DFT results

formula & symmetry & functional & remark & result \\
\hline
Hf2ZrNbO8 & Pmm2 & SevenNet-0 (machine-learned potential) & without LO-TO splitting & highest zone-center phonon 607 cm⁻¹ \\
NiRu2Co & No. 156 & DFT (PBEsol) & - & density of states within about 0.2 eV of the Fermi level 1.207 states/eV per atom; mean Fermi velocity 3.054 10⁵ m/s; spin polarisation near the Fermi level -19.40 %; largest spin moment on one atom 1.415 μB \\